Within PBEsol, the (001) face of Ti<sub>2</sub>AlO<sub>5</sub> (space group #63) (19.3 Å thick) is found to have a surface energy of 1.56 J/m².
Within PET-OMat-S+D3(BJ) (machine-learned potential), the (110) surface of KAg3Te2 (space group C2/m) (13.0 Å film) is found to have a surface energy of 0.50 J/m².